r²SCAN gives hexagonal MgLaCu (P-62m, No. 189) a calculated band gap of 0.00 eV.